N12 predicts that ordered Sn0.25Si0.75O2 (C2, #5) has a volume of 17 Å^3/atom.